Simulation summary

HISS run on α-V2O5 (Pmmn, orthorhombic), hydrogen replacing oxygen (1-fold site), doped with 5% hydrogen finished: calculated energy gap between occupied and unoccupied states = 3.272 eV, cell spin magnetic moment = 1 μ_B, maximum atom-resolved spin moment = 0.762 μ_B
HISS run on Ba2MgP2 (Cmc21) finished: calculated minimum vertical band gap = 2.066 eV
revTPSS run on tetragonal ordered BeGe0.5Si0.5P2 (I-4, tetragonal) finished: calculated largest Eg near the Fermi energy = 0.951 eV, calculated energy gap between occupied and unoccupied states = 0.951 eV
r²SCAN+D3(BJ) run on trigonal Hf2SnS4Se2 (P-3m1, trigonal), phosphorus replacing selenium, sublattice concentration 1/8 finished: lattice parameter a = 3.677 angstrom, c lattice constant = 18.15 angstrom, mean dopant-site bond length (CN = 3) = 2.591 angstrom, per-atom volume change ΔV/V0 = -0.494 %
PET-OMAD-S (machine-learned potential) run on monoclinic ordered W0.25Mo0.75P1.5Sb0.25As0.25 (Cm, monoclinic) finished: ΔEf = -0.4 eV per atom
r2SCAN run on orthorhombic WSSe (Pmma, orthorhombic), 2D sheet, 1-layer slab finished: hole effective mass (harmonic mean over directions) = 0.420 m0
r2SCAN run on orthorhombic HfPd8Al2 (Immm, orthorhombic) finished: V/N = 15 A^3/atom
PBEsol run on LaO2 (Amm2), (010) surface, 7.4 Å film finished: ionization potential (IP) = 3.9 eV
PET-OMat-S (machine-learned potential) run on tetragonal ordered Mo0.5W1.5CoNi4Cu (I4/mmm, tetragonal) finished: transverse acoustic velocity vT in polycrystalline form = 2.194 km/s, elastic Debye temperature θD = 321.4 K
HSEsol run on PdCuZnAl, (110)-oriented film, approx. thickness 11 Å, Ga instead of the outermost Al finished: work function φ = 4.8 eV
PBEsol run on monoclinic Ga2Al5N7 (C2/m, monoclinic), oxygen replacing nitrogen (next to 5 Al and 1 Ga), doped with 14.3% oxygen finished: calculated largest Eg near the Fermi energy = 2.253 eV, calculated energy gap between occupied and unoccupied states = 0.000 eV
HSE06 run on tetragonal GdPt2Ge2(100) slab (P4/nmm, tetragonal), d_slab = 8.5 Å finished: density of states within about 0.2 eV of the Fermi energy = 0.247 states/eV per atom, spin polarization P close to the Fermi level = 11.04 %, maximum atom-resolved spin moment = 7.109 μ_B
optB88-vdW run on beta-Pt2Si, nickel replacing platinum (11-fold site), doped with 16.7% nickel finished: density of states within about 0.4 eV of the Fermi energy = 0.295 states/eV per atom
HSE06 run on trigonal Co3Si2(0001) slab (P-3m1, trigonal), d_slab = 9.3 Å finished: work function φ = 4.6 eV
HSE06 run on InGeI3 (Cmcm), Pb substituting for In, 1 in 6 finished: calculated largest Eg near the Fermi energy = 1.889 eV, maximum atom-resolved spin moment = 0.134 μ_B
WC run on rhombohedral RbScS2(11-20) slab (R-3m, rhombohedral), d_slab = 11.4 Å finished: ionization potential (IP) = 4.0 eV
vdW-DF2 run on tetragonal Ti2CrPt2CuAl2 (P-4m2, tetragonal), zirconium replacing titanium, sublattice concentration 1/8 finished: density of states within about 0.4 eV of the Fermi energy = 0.524 states/eV per atom
MACE-MPA-0 (machine-learned potential) run on monoclinic CaNbSi2O7 (C2, monoclinic), neutral native oxygen interstitial, 33-atom supercell, referenced to the pure elements finished: formation energy = -2.7 eV
HSE06 run on cubic Tl2PtCl6(111) slab (Fm-3m, cubic), d_slab = 11.2 Å finished: calculated E_gap = 3.1 eV
AM05 run on tetragonal Hf2NiAg3(110) slab (P4mm, tetragonal), d_slab = 4.8 Å finished: density of states within about 0.2 eV of the Fermi energy = 0.732 states/eV per atom, maximum atom-resolved spin moment = 0.000 μ_B
PBEsol run on monoclinic LaIn2BiSe4 (P2/m, monoclinic), arsenic replacing selenium (next to 2 Bi, 3 In and 1 La), sublattice concentration 1/16 finished: substitution energy = 1.1 eV
r2SCAN run on monoclinic Hf3Cu4Si4 (C2/m, monoclinic), neutral silicon vacancy defect (9-fold site), 33-atom supercell, referenced to the pure elements finished: formation energy = 2.5 eV
HSE06 run on monoclinic Zn6SeTe5 (Cm, monoclinic), aluminum replacing zinc (site 3 of 6), sublattice concentration 1/18 (remark: doubtful: it includes the strain energy of another functional's geometry) finished: substitution energy = 1.5 eV
HISS run on Ti4MoIr5 (P4/mmm), (101) surface, 8.5 Å film finished: calculated E_gap = 0.0 eV
r2SCAN run on trigonal Cs2PbCl6 (P-3, trigonal) finished: calculated largest Eg near the Fermi energy = 4.152 eV, calculated energy gap between occupied and unoccupied states = 1.723 eV
PBEsol run on orthorhombic ordered Hf0.75Zr1.25Au2In (Amm2, orthorhombic) finished: isotropic aggregate VP = 4.211 km/s, transverse acoustic velocity vT in polycrystalline form = 2.205 km/s, elastic Debye temperature θD = 271.9 K
r2SCAN run on orthorhombic ScCu2AlGa2 (Cccm, orthorhombic) finished: ΔEf = -0.4 eV per atom
MACE-MPA-0 (machine-learned potential) run on tetragonal ordered Mg0.25Zn0.75Pd (P4/mmm, tetragonal) finished: ΔEf = -0.6 eV per atom
rMS-RPBEl run on ordered Hf0.5Ti0.5PtSe4, niobium replacing platinum (site 1 of 2) in a sheet, sublattice concentration 1/4 finished: cell spin magnetic moment = 1 μ_B, maximum atom-resolved spin moment = 0.408 μ_B
PBEsol run on tetragonal Pd4Au3Al (I4/mmm, tetragonal) finished: elastic stiffness coefficient c33 = 221.1 GPa, elastic stiffness coefficient c44 = 90.48 GPa, Poisson's ratio νH in the Hill approximation = 0.377, isotropic aggregate VP = 4.226 km/s, transverse acoustic velocity vT in polycrystalline form = 1.878 km/s, elastic Debye temperature θD = 254.1 K
HSE06 run on monoclinic Mg6STeSe4 (C2/m, monoclinic) finished: compression modulus = 65 GPa
HSE06 run on orthorhombic ordered GaP0.2Sb0.8(100) slab (Imm2, orthorhombic), d_slab = 6.3 Å finished: calculated minimum vertical band gap = 0.847 eV